First-principles data

| Compound | Symmetry | Case | Functional | Remark | Result |
|---|---|---|---|---|---|
| cubic Heusler Mn₃Ga | - | -1% biaxial strain in the (001) plane | SevenNet-l3i5 (machine-learned potential) | not the ground state | volume per atom 11.9 Å3/atom |
| monoclinic CdNiCl₄ | #12 | +1.2% uniaxial strain along [010] | PBE0 | - | magnetic moment 0.33 μB per atom |
| ScAlN2 | R-3m | - | DFT (PBE) | without LO-TO splitting | highest Γ-point phonon frequency 668 1/cm |
| monoclinic ZrGe₂SiO₈ | #10 | - | hybrid DFT (HSE06) | doubtful: it includes the strain energy of another functional's geometry | total-energy difference E − E(ordered Pmmm) -25.63 meV per atom |
| tetragonal ordered Sn₀.₁Si₀.₄Ge₀.₅ | #119 | -1% uniaxial strain along [001] | DFT (PBEsol) | - | volume per atom 22.4 Å3/atom |
| orthorhombic Sm₂Co₂Pd | #26 | - | DFT (PBE) | - | formation enthalpy -0.26 eV per atom |
| monoclinic ordered Sn₀.₇₅Ge₀.₂₅O₂ | #10 | - | rev-vdW-DF2 | - | computed minimum direct energy gap 0.624 eV |
| orthorhombic ordered Ge₀.₅Sn₀.₅O₂ | #65 | on the lattice of GeTiO4 | DFT (PBE) | - | low-frequency dielectric constant 12.2 |